Task: estimate the DFT (r2SCAN) result for LaY2NpO8 (P2/m).
Answer: calculated direct band gap 0.52 eV and calculated Eg^SOC 0.20 eV

Task: estimate the hybrid DFT (HSE06) result for gadolinium orthogallate (R-3c).
Answer: calculated direct band gap 5.84 eV

Q: What does hybrid DFT (HSE06) give for Ba2Cu3O6 (Fmmm)?
A: The calculated direct band gap is 0.29 eV.

Q: What does r²SCAN+rVV10 give for Ga2TeSe2 (Cc)?
A: The calculated direct band gap is 1.43 eV and the calculated Eg^SOC is 1.32 eV.

Task: estimate the hybrid DFT (HSE06) result for C3H8S2 (P2_1/c).
Answer: calculated direct band gap 5.24 eV and calculated Eg^SOC 5.19 eV

Task: estimate the hybrid DFT (HSE06) result for GeTaF7 (P2_1).
Answer: calculated direct band gap 5.88 eV, calculated Eg^SOC 5.69 eV and calculated lowest direct bandgap including spin-orbit interaction 5.81 eV

Q: What does hybrid DFT (HSE06) give for Eu2AsBr (R-3m)?
A: The calculated direct band gap is 0.89 eV.

Q: What does hybrid DFT (HSE06) give for ZnIrTeO6 (P-31c)?
A: The calculated direct band gap is 1.42 eV.

Task: estimate the hybrid DFT (HSE06) result for Li2FeTeO6 (P1).
Answer: calculated direct band gap 1.57 eV and calculated Eg^SOC 1.46 eV

Q: What does hybrid DFT (HSE06) give for Sr2ZrF8 (I-42m)?
A: The calculated direct band gap is 8.94 eV and the calculated Eg^SOC is 8.80 eV.

Q: What does hybrid DFT (HSE06) give for perovskite InCrO3?
A: The calculated direct band gap is 3.34 eV.

Q: What does hybrid DFT (HSE06) give for C3H4LiN7O (P-1)?
A: The calculated direct band gap is 5.75 eV and the calculated Eg^SOC is 4.96 eV.

Q: What does hybrid DFT (HSE06) give for Mn2O3(OH) (Pmc2_1)?
A: The calculated direct band gap is 3.23 eV.

Task: estimate the hybrid DFT (HSE06) result for KBa2NpO5 (Immm).
Answer: calculated direct band gap 2.99 eV

Q: What does hybrid DFT (HSE06) give for RhSbO4 (P21/c)?
A: The calculated direct band gap is 2.49 eV, the calculated Eg^SOC is 2.41 eV and the calculated lowest direct bandgap including spin-orbit interaction is 2.49 eV.

Q: What does hybrid DFT (HSE06) give for C22H24N4NiO8 (P-1)?
A: The calculated direct band gap is 4.11 eV.

Task: estimate the hybrid DFT (HSE06) result for NaLiMnCl4 (Imma).
Answer: calculated direct band gap 5.28 eV

Task: estimate the hybrid DFT (HSE06) result for C4H5ErN2O7S (P21/c) (remark: 4f levels left out).
Answer: calculated direct band gap 4.80 eV

Task: estimate the hybrid DFT (HSE06) result for C10H10Br2N2O3 (P-1).
Answer: calculated direct band gap 4.29 eV and calculated Eg^SOC 4.13 eV

Q: What does hybrid DFT (HSE06) give for Br3Cl (P-1)?
A: The calculated direct band gap is 3.06 eV and the calculated Eg^SOC is 2.90 eV.

Task: estimate the hybrid DFT (HSE06) result for BaGdCl5 (C2/c).
Answer: calculated direct band gap 5.23 eV

Task: estimate the hybrid DFT (HSE06) result for palladium nitrate (P2_1/c).
Answer: calculated direct band gap 3.54 eV and calculated Eg^SOC 3.53 eV

Task: estimate the hybrid DFT (HSE06) result for RbCaZrF7 (Cmcm).
Answer: calculated direct band gap 8.45 eV and calculated Eg^SOC 8.44 eV

Task: estimate the hybrid DFT (HSE06) result for Cs2BeGeSe4 (Fddd).
Answer: calculated direct band gap 3.04 eV and calculated Eg^SOC 2.89 eV

Q: What does hybrid DFT (HSE06) give for Mn3Cr9S16 (R3m)?
A: The calculated direct band gap is 1.42 eV.

Q: What does hybrid DFT (HSE06) give for Rb2CdU3S8 (R3m)?
A: The calculated direct band gap is 2.16 eV.

Q: What does r²SCAN+U give for MgInUCl6 (P-31c)?
A: The calculated direct band gap is 2.48 eV and the calculated Eg^SOC is 2.18 eV.

Task: estimate the hybrid DFT (HSE06) result for Na4Mn2O5 (Fddd).
Answer: calculated direct band gap 3.60 eV

Task: estimate the hybrid DFT (HSE06) result for CsLu(SeO4)2 (P-3).
Answer: calculated direct band gap 6.20 eV and calculated Eg^SOC 6.12 eV

Task: estimate the hybrid DFT (HSE06) result for K2ZnSi2O6 (C222_1).
Answer: calculated direct band gap 5.90 eV and calculated Eg^SOC 5.90 eV

Task: estimate the hybrid DFT (HSE06) result for C20H12F4N2 (P2_1/c).
Answer: calculated direct band gap 3.12 eV and calculated Eg^SOC 2.77 eV

Task: estimate the hybrid DFT (HSE06) result for YSGG (Ia-3d).
Answer: calculated direct band gap 5.51 eV and calculated Eg^SOC 5.50 eV